According to DFT (r2SCAN), AlNaSe₂ [I4/mcm] has a net magnetic moment of 0.0 μB/atom.
According to r²SCAN+rVV10, TlPdKAs₂ [Cmcm] has a density of 6.29 g/cm³, an energy above competing phases of 45 meV/atom and a cohesive energy of 3.14 eV/atom.
According to hybrid DFT (HSE06), Al₄PbBaO₈ [Imm2] has a volume of 14 Å³/atom.
At the hybrid DFT (HSE06) level, α-SnSe [Pnma] shows a calculated band gap of 0.9 eV. In the lab, it shows a band gap of 0.9 eV (orthorhombic).